Simulation summary

With GGA-PBEsol, we obtain for monoclinic MnFe$_3$ intermetallic (C2/m) a density of states within about 0.2 eV of the Fermi level of 1.597 states/eV per atom and a mean Fermi velocity of 2.937 10⁵ m/s.